Simulation summary

We ran HSE on V_Mg in MgO (charge 0, spin 1, about D4h symmetry, nucleus: Mg with 6 O at 2.04 to 2.14 Å, 2.14 Å from the atom with the most spin, mean of 8 alike) (remark: HSE06, which gave the structure, may spread the hole too far; the isotropic part lacks core polarization) and found that its ²⁵Mg isotropic hyperfine coupling constant is 1.14 MHz and its magnesium-25 anisotropic HFCC b defined by A∥ = a_iso + 2b is -0.11 MHz.